Calculated properties

Within PBEsol on HSE06 geometries, interstitial H (charge +1; 4.5 Å into the 4H-SiC from the interface at the Si face (0001) of 4H-SiC; nearest its centre are H at 0.0 Å, C at 1.1 Å and Si at 1.8 Å) in a stack of SiO$_{2}$ on the {0001} faces of 4H-SiC (structural model 3) (remark: atoms' shifts narrowly missed their lab check; one small model of the interface) is found to have an initial-state C 1s binding-energy shift caused by the defect (one atom 3.1 Å from the defect's centre) of 0.49 eV, an initial-state C 1s binding-energy shift caused by the defect (one atom 3.2 Å from the defect's centre) of 0.38 eV, an initial-state Si 2p binding-energy shift caused by the defect (one atom 3.3 Å from the defect's centre) of 0.42 eV and an initial-state C 1s binding-energy shift caused by the defect (one atom 3.4 Å from the defect's centre) of 0.53 eV.